Simulation summary

PET-OMAD-S (machine-learned potential) run on GaAl6BSb8 in P-42m finished: enthalpy of formation = 0.0 eV atom⁻¹